Simulation summary

According to HSE06, Ba2MgCl6 (P-3, no. 147) has a theoretical band gap of 6.8 eV.

According to r2SCAN, Cs2Ba4CuZn4Si29 (101) (I-4, no. 82) has a γ_surf of 0.8 J/m².